Simulation summary

Within r2SCAN meta-GGA, the (001) facet of La2Cu2Al [No. 71] is found to have a WF of 2.05 eV.